compound	space group	theory	remark	mixing energy relative to AuSn₄ and InSn₄ in the Ccce structure [meV atom⁻¹]
InAuSn₈	C222, no. 21	r²SCAN	doubtful: it includes the strain energy of another functional's geometry	2.756